{"formula": "CuPt2", "sg": "I4/mmm, tetragonal", "xc": "r2SCAN+SOC", "E_f [eV per atom]": -0.11}
{"formula": "Ga2WNb5", "sg": "P-4m2, tetragonal", "xc": "DFT-r2SCAN", "volume [Å^3/atom]": 16.8}
{"formula": "CuAsSe", "sg": "Pnma, orthorhombic", "case": "substitutional Si impurity at the As site (SiAs), 1/8 substitution", "xc": "DFT-r2SCAN", "substitutional energy [eV]": -0.13}
{"formula": "Ag3PSe4", "sg": "Pmn21, orthorhombic", "case": "substitutional Te impurity at the P site (TeP), 1/4 substitution", "xc": "DFT-HSE06", "calculated widest gap in the density of states around E_F [eV]": 1.356, "calculated occupied-unoccupied gap [eV]": 0.000}
{"formula": "marcasite-type nickel diselenide(100) surface", "case": "t_film = 12.1 Å", "xc": "DFT (LDA)", "electron work function [eV]": 5.24}
{"formula": "Zn2Pd9W", "sg": "P4/mmm, tetragonal", "case": "substitutional Pt impurity at the Pd site (PtPd) (site 2 of 4), 1/36 substitution", "xc": "DFT-r2SCAN", "density of states within about 0.4 eV of the Fermi energy [states/eV per atom]": 0.632}
{"formula": "HgLiFrSe2(100) surface", "sg": "I-4m2, tetragonal", "case": "t_film = 4.4 Å", "xc": "HSE03", "E_vac − E_CBM [eV]": 2.90}
{"formula": "Cd2Hg2S3Te", "sg": "Pm", "case": "Ga substituting for Hg (next to 3 S and 1 Te), 1 in 8", "xc": "MACE-MPA-0 (machine-learned potential)", "substitutional energy [eV]": -0.64}
{"formula": "Al3Cu4", "sg": "R-3, rhombohedral", "xc": "WC", "density of states within about 0.4 eV of the Fermi energy [states/eV per atom]": 0.199}
{"formula": "AgHS(110) surface", "sg": "Ama2, orthorhombic", "case": "t_film = 8.6 Å", "xc": "DFT-HSE06", "E_vac − E_CBM [eV]": 3.32}
{"formula": "Hf2CoSn", "sg": "P21/m", "case": "(100) surface, 5.4 Å film", "xc": "DFT-HSE06", "density of states within about 0.2 eV of the Fermi energy [states/eV per atom]": 0.509}
{"formula": "Hf6C3N2O", "sg": "C2/m", "case": "(100) surface, 6.8 Å film", "xc": "DFT (LDA)", "remark": "doubtful: it includes the strain energy of another functional's geometry", "surface energy σ [J/m2]": 2.31}
{"formula": "RhTi2Si2", "sg": "P4/mbm, tetragonal", "case": "neutral Rh vacancy (VRh), 30-atom cell, chemical potentials of the pure elements", "xc": "DFT-PBEsol", "E_f [eV]": 3.67}
{"formula": "TaSiC2", "sg": "P-4m2, tetragonal", "case": "neutral C vacancy (VC) (next to 2 Si and 2 Ta), 32-atom cell, chemical potentials of the pure elements", "xc": "DFT-r2SCAN", "E_f [eV]": 2.13}
{"formula": "Ga4Rh5Mo", "sg": "P4/mmm, tetragonal", "xc": "DFT-PBEsol", "density of states within about 0.2 eV of the Fermi energy [states/eV per atom]": 0.448, "modulus of rigidity (Hill average) [GPa]": 79.86, "modulus of elasticity (Hill average) [GPa]": 214.7, "C11 [GPa]": 369.0, "C12 [GPa]": 115.2, "C13 [GPa]": 210.6}
{"formula": "Co2VNb", "sg": "P4/mmm, tetragonal", "xc": "DFT-PBEsol", "remark": "without LO-TO splitting", "highest optical phonon frequency at Γ [cm-1]": 264}